Computed values

formula & space group & system & method & result \\
\hline
Ag$_3$IBr$_2$ & P$\bar{3}$m1, No. 164 & - & PBE+D4 & lowest zone-centre optic mode frequency (negative when imaginary) 34.72 1/cm \\
Ge2SiN4 & Cc & -3% uniaxial strain along [010] & r²SCAN & lowest zone-centre optic mode frequency (negative when imaginary) 170.9 1/cm; orientationally averaged electronic relative permittivity ε$_r$,∞ 4.940; directionally averaged long-wavelength refractive index 2.223 \\